Computed values

[ωB97M-V/SMD//B3LYP-D4] the aqueous cleavage of the W-O bond of WO2(OH)-OWO2OH (a cluster model of WO3) by acid hydrolysis with H3O⁺, 4 further explicit waters, etchant at 1 mol/L, hydrolysis (remark: this method missed its lab check; the vibrations don't confirm a saddle; the metal has fewer neighbors than in many solids, so may react far more easily than its film; the metal may hold too few waters; ωB97M-V's barriers on metals are below measured ones; forms with a further bridge, which can be much lower, were left out): Gibbs energy barrier at 25 °C (largest rise from the reactants or any minimum reached first) = 42.1 kJ/mol, log10 of the Eyring rate per bond in s⁻¹ (25 °C, 1 mol/L of etchant) = 5.4
[ωB97M-V/SMD//B3LYP-D4] H3PO4-assisted hydrolysis of the Si–Ge bond in the SiGe cluster model SiH(GeH3)(OH)-GeH3 in aqueous solution, 3 further explicit waters, etchant at 1 mol/L, direct path with no adduct (remark: this method missed its lab check; ωB97M-V's barriers for Ge and SiGe are far above those from measured etch rates): Gibbs energy barrier at 25 °C (largest rise from the reactants or any minimum reached first) = 97.2 kJ/mol, log10 of the Eyring rate per bond in s⁻¹ (25 °C, 1 mol/L of etchant) = -4.2, log10 of the second-order Eyring rate constant per bond in L mol⁻¹ s⁻¹ (25 °C, dilute limit) = -4.2
[LC-ωPBE-D3(BJ)/SMD//B3LYP-D4] Ti-O bond-breaking step in the wet etch of TiF3-OSi(OH)3 (cluster model of Ti silicate) by aqueous H2O2 (O-O bond retained), 3 further explicit waters, etchant at 1 mol/L, an alternative to the lowest path found, a path on which the metal first binds the new group (remark: this method missed its lab check; the metal has fewer neighbors than in many solids, so may react far more easily than its film; the metal may hold too few waters; ωB97M-V's barriers on metals are below measured ones; forms with a further bridge, which can be much lower, were left out): Gibbs energy barrier at 25 °C (largest rise from the reactants or any minimum reached first) = 29.7 kJ/mol
[DLPNO-CCSD(T)/CBS//B3LYP-D4 plus ωB97M-V/SMD solvation] wet-etch step in which aqueous F⁻ breaks the Si-O bond of the SiO2 cluster model Si(OH)2F-OSiH3, no further explicit waters, etchant at 1 mol/L, associative path (remark: this method missed its lab check; with so few waters the barrier may be far off): Gibbs energy barrier at 25 °C (largest rise from the reactants or any minimum reached first) = 68.3 kJ/mol, log10 of the Eyring rate per bond in s⁻¹ (25 °C, 1 mol/L of etchant) = 0.8
[PBE0-D3(BJ)/SMD//B3LYP-D4] wet chemical oxidation of the Ge-Si bond in SiGe (cluster model GeH(SiH3)2-SiH3) by ClO⁻ in water, 3 further explicit waters, etchant at 1 mol/L, multistep oxidation (remark: this method missed its lab check; only the oxidant's O transfer was searched, and its Cl transfer may be much faster; ωB97M-V's barriers for Ge and SiGe are far above those from measured etch rates): Gibbs energy barrier at 25 °C (largest rise from the reactants or any minimum reached first) = 46.2 kJ/mol, log10 of the Eyring rate per bond in s⁻¹ (25 °C, 1 mol/L of etchant) = 4.7
[PBE0-D3(BJ)/SMD//B3LYP-D4] H2O2 attack on the Ge–O bond of Ge(OH)F2–OSiH3, a cluster model of the oxide of SiGe, in aqueous solution, with the O–O bond of H2O2 retained, 3 further explicit waters, etchant at 1 mol/L, associative path (remark: this method missed its lab check; another of the molecules may react from a side branch more easily): Gibbs energy barrier at 25 °C (largest rise from the reactants or any minimum reached first, even off the path) = 37.4 kJ/mol, log10 of the Eyring rate per bond in s⁻¹ (25 °C, 1 mol/L of etchant) = 6.2
[PBE0-D3(BJ)/SMD//B3LYP-D4] aqueous Si–Si hydrolysis of the silicon model cluster SiH(SiH3)2–SiH3, 6 further explicit waters, in pure water, an alternative to the lowest path found, associative path (remark: this method missed its lab check): Gibbs energy barrier at 25 °C (largest rise from the reactants or any minimum reached first) = 132.5 kJ/mol
[PBE0-D3(BJ)/SMD//B3LYP-D4] W–O bond cleavage in WO2(OH)-OWO2OH (WO3 cluster model) by two HF molecules in aqueous solution, 3 further explicit waters, etchant at 1 mol/L, its parts already together, an alternative to the lowest path found, a path on which the metal first binds the new group (remark: this method missed its lab check; rough, as a constrained structure stands in for a saddle; the metal has fewer neighbors than in many solids, so may react far more easily than its film; the metal may hold too few waters; ωB97M-V's barriers on metals are below measured ones; forms with a further bridge, which can be much lower, were left out): Gibbs energy barrier at 25 °C (largest rise from the reactants or any minimum reached first) = 50.1 kJ/mol